First-principles data

At the TASK level, W on Ga's site with added F near the interface of amorphous SiO2 on amorphous InGaZnO4 (model 2) (2.5 Å into the amorphous InGaZnO4 from interface 1) (remark: one site in one model; the glass itself may hold the carrier; includes a wider rearrangement of the stack; the same calculation in HSE06 missed its lab check) shows a transition level above valence band of amorphous InGaZnO4 (+2/+1) of 1.98 eV.